Within GGA-PBEsol, tetragonal LiZn₂ScO₄ (lithium zinc scandium oxide) (I4̄2m) is found to have a static dielectric constant ε_0 of 8.5.